pre-reaction complex of the gas-phase protolysis RuCl4 + H2O2 → Ru(OOH)Cl3 + HCl, singlet spin state
functional: ωB97X-D3(BJ)
r_Ru–Cl (bond cleaved in the reaction): 2.19 Å
Mayer bond order (MBO) of the Ru–Cl bond cleaved during the reaction: 1.00
r_H–O (bond cleaved in the reaction): 0.98 Å
Mayer bond order (MBO) of the H–O bond cleaved during the reaction: 0.94
Ru-O bond distance (bond that forms during the reaction): 2.25 Å
Ru–O Mayer BO (bond made in the reaction): 0.33